Simulation summary

Compound; Space group; Case; Functional; Remark; Result
α-zinc orthovanadate; -; Hf_V defect, 1/4 substitution; r2SCAN; doubtful: the moment doesn't fit the electron count, so bands are partly filled on this k-mesh; "total spin moment per cell 0.541 μ_B; max. atomic spin moment m_s 0.092 μ_B"
Al6N5P; P31m; Ge_P defect, 1/6 substitution; GAM; -; "total spin moment per cell 0.999 μ_B; max. atomic spin moment m_s 0.300 μ_B"
O8SiTi3; P2/m; V_Ti[0] defect (site 1 of 2), supercell of 48 atoms; r2SCAN+D3(BJ); doubtful: the moment doesn't fit the electron count, so bands are partly filled on this k-mesh; "total spin moment per cell 3.889 μ_B; max. atomic spin moment m_s 0.735 μ_B"
thiospinel MnS4Sc2; -; Li_i[0] defect, supercell of 28 atoms; r2SCAN; "not the ground state; doubtful: the moment doesn't fit the electron count, so bands are partly filled on this k-mesh"; "total spin moment per cell 19.12 μ_B; max. atomic spin moment m_s 4.330 μ_B"
GeMn3Sn2; P6/mmm; Mg_Sn defect, 1/12 substitution; PBEsol; doubtful; total spin moment per cell 39.63 μ_B
BaFe2O8P2; R-3; Sn_P defect, 25% Sn doping; PBEsol; -; "total spin moment per cell 17 μ_B; max. atomic spin moment m_s 3.628 μ_B"
YbNi4Cd; F-43m; Cu substituting for Ni, 1 in 16; r2SCAN; "doubtful; 4f moments left out"; total spin moment per cell 5.002 μ_B
ordered AlP0.8Sb0.2; I-4; P_i[0] defect, supercell of 40 atoms; rev-vdW-DF2; -; "total spin moment per cell 1 μ_B; max. atomic spin moment m_s 0.227 μ_B"
CrIrO6Tl; P312; F_i[0] defect, supercell of 27 atoms; PBEsol; doubtful; total spin moment per cell 2.47 μ_B
KNaRbSb; F-43m; Sn_Sb defect, 1/8 substitution; LDA; -; "total spin moment per cell 1 μ_B; max. atomic spin moment m_s 0.505 μ_B"
r-BN; R3m; C substituting for N, 1 in 32; r2SCAN+rVV10; -; "total spin moment per cell 1 μ_B; max. atomic spin moment m_s 0.277 μ_B"
CoGeLi2S4; Pc; Te_S defect (site 1 of 4), 1/16 substitution; r2SCAN; -; "total spin moment per cell 12 μ_B; max. atomic spin moment m_s 2.414 μ_B"
Mn2O7PV; Cm; Zn_Mn defect, 1/8 substitution; PBEsol; doubtful: the cell isn't fully relaxed; "total spin moment per cell 35 μ_B; max. atomic spin moment m_s 3.985 μ_B"
silver gallium telluride; I-42d; Zr_Ag defect, 1/8 substitution; r2SCAN+rVV10; doubtful: the moment doesn't fit the electron count, so bands are partly filled on this k-mesh; "total spin moment per cell 1.814 μ_B; max. atomic spin moment m_s 0.918 μ_B"
O7SrV3; Pmmn; Au_V defect (10-fold site), 16.7% Au doping; PBEsol; -; "total spin moment per cell 2 μ_B; max. atomic spin moment m_s 0.622 μ_B"
Hf2S4Se2Zr; -; V_Se[0] defect (next to 1 Hf and 2 Zr) in a sheet, supercell of 27 atoms; LDA; doubtful: the moment doesn't fit the electron count, so bands are partly filled on this k-mesh; "total spin moment per cell 1.154 μ_B; max. atomic spin moment m_s 0.208 μ_B"
wolframite InTaO4; P2/c; Pt substituting for Ta, 1 in 4; r2SCAN; -; "total spin moment per cell 1 μ_B; max. atomic spin moment m_s 0.326 μ_B"
BaLa2O5Pd; P4/mbm; Fe_Pd defect, 1/4 substitution; r2SCAN+rVV10; -; "total spin moment per cell 4 μ_B; max. atomic spin moment m_s 3.433 μ_B"
ZnV2O4; R3m; neutral O vacancy (site 4 of 4), 28-atom cell; WC; -; "total spin moment per cell 16 μ_B; max. atomic spin moment m_s 2.120 μ_B"
In4AlP4Sb; Cm; neutral In vacancy (site 1 of 4), 30-atom cell; r2SCAN+D3(BJ); doubtful: the moment doesn't fit the electron count, so bands are partly filled on this k-mesh; "total spin moment per cell 1.667 μ_B; max. atomic spin moment m_s 0.249 μ_B"
O9Te4; R-3; Pb_Te defect (6-fold site), 1/8 substitution; HLE17; -; "total spin moment per cell 2 μ_B; max. atomic spin moment m_s 0.207 μ_B"
K2SbTe4Y; P2/m; Bi_Te defect (next to 2 Sb and 1 Y), 1/16 substitution; PBEsol; -; "total spin moment per cell 1 μ_B; max. atomic spin moment m_s 0.184 μ_B"
Bi2O6PdSr; R3; Te_Bi defect (site 2 of 2), 1/8 substitution; PBEsol+SOC; -; "total spin moment per cell 0.990 μ_B; max. atomic spin moment m_s 0.524 μ_B; largest absolute orbital contribution to an atom's magnetic moment 0.071 μ_B"
cubic Laves phase Co2Nb; -; Li_Nb defect, 1/8 substitution; r2SCAN; doubtful; "total spin moment per cell 26.4 μ_B; max. atomic spin moment m_s 1.835 μ_B"